Compound & Symmetry & System & observed & Theory & Remark & ΔEf [eV per atom] \\
\hline
HfCoPdIn & P-43m & - & - & DFT (r2SCAN) & doubtful: it includes the strain energy of another functional's geometry & -0.5 \\
Nb2NiSb & P21/m & - & - & PET-OMat-S (machine-learned potential) & - & -0.1 \\
Pd9NiSn2 & P4/mmm & - & - & DFT (PBEsol) & - & -0.3 \\
NbNi2Si & Fm-3m & - & - & DFT-LDA & - & -0.4 \\
Al8As3Sb5 & R3m & R3m-type order, 12% pairs of dissimilar atoms & - & hybrid DFT (HSE06) & - & -0.4 \\
1T-SnSe2 & - & - & formation enthalpy = -124.7 kJ/mol, or -0.4308 eV/atom (298 K) & r²SCAN+D3(BJ) & - & -0.4 \\
Co2Ni & Pnma & - & - & MACE-MPA-0 (machine-learned potential) & - & 0.0 \\
Hf2TiRu & P4/mmm & - & - & RPA@PBEsol & doubtful: it includes the strain energy of another functional's geometry & -0.3 \\
Ca6SiGeO2 & P4/mmm & - & - & DFT-LDA & - & -1.8 \\
GaAl4B3P8 & Cm & - & - & DFT (PBEsol) & - & -0.3 \\
BaIrGa2 & R-3m & - & - & DFT (r2SCAN) & - & -0.6 \\
wurtzite SnC & P6_3mc & - & - & DFT (r2SCAN) & - & 0.7 \\
8H-ZnS & - & initial structure: P63mc & ZnS (phase not stated): formation enthalpy = -48.5 kcal/mol (298 K) & DFT (r2SCAN) & - & -1.0 \\
MnZnS2 & P3m1 & FM & - & DFT (PBEsol) & - & -0.6 \\
Hf2VCr2N5 & R3m & - & - & DFT (r2SCAN) & doubtful: it includes the strain energy of another functional's geometry & -1.3 \\
TaMo2Se2Te4 & P3m1 & - & - & BEEF-vdW & - & -0.4 \\